Computed values

Task: estimate the PBEsol+D3 result for In₆Au₄Rb (space group P-6m2, #187).
Answer: density of states within about 0.4 eV of the Fermi level 0.342 states/eV per atom

Task: estimate the r²SCAN+SOC result for a sheet of TiSTe (+1% uniaxial strain along the shortest lattice vector) (remark: doubtful).
Answer: work function 5.0 eV

Q: What does PBEsol give for Li₂Na₂OS (space group R-3m, #166)?
A: The electron effective mass is 0.38 m_e.

Task: estimate the SevenNet-l3i5 (machine-learned potential) result for HgBaS₂ (space group R-3m, #166).
Answer: elastic constant C44 1.71 GPa

Q: What does PBEsol give for Al₄CuNi₂Co (space group Pmmm, #47) (+1.5% strain along [001], no Poisson relaxation)?
A: The mean distance to the nearest neighbour is 2.485 Å, the shortest distance from Co to its first shell of neighbours is 2.485 Å and the longest distance from Co to its first shell of neighbours is 2.485 Å.

Q: What does SevenNet-l3i5 (machine-learned potential) give for α-cristobalite SiO2 (space group P41212) (-2% uniaxial strain along [001])?
A: The lowest optical phonon at the zone centre (negative if imaginary) is 42.20 cm⁻¹.

Task: estimate the PBEsol result for HfZr2TiSe8 (space group R3m) (at 4 GPa).
Answer: lattice constant a 4.854 Å, lattice constant c 34.75 Å, density 7.310 g/cm³ and mean distance to the nearest neighbour 2.609 Å

Task: estimate the PBEsol result for Pb₅C₄Ge (space group R3m, #160) (external pressure of 1 GPa).
Answer: lattice constant a 3.808 Å, lattice constant c 48.88 Å, density 9.388 g/cm³, mean distance to the nearest neighbour 2.323 Å, shortest distance from Pb to its first shell of neighbours 2.254 Å and longest distance from Pb to its first shell of neighbours 2.324 Å

Task: estimate the HSE06@PBE result for InB7N8 (space group Cmm2).
Answer: calculated smallest direct gap 4.120 eV

Q: What does PBEsol+D3 give for Ga₂TeSe (space group P-6m2, #187) (external pressure of 3 GPa)?
A: The volume is 25 Å³/atom.

Q: What does optB86b-vdW give for In (space group I4/mmm)?
A: The density of states within about 0.2 eV of the Fermi level is 0.444 states/eV per atom and the mean Fermi velocity is 14.68 10⁵ m/s.

Task: estimate the HSE06 result for In₂PAs (space group P-4m2, #115).
Answer: calculated smallest direct gap 1.151 eV